DFT-r2SCAN gives Al4SiC4 (space group Pnma) (no spin) a formation energy of -0.2 eV per atom.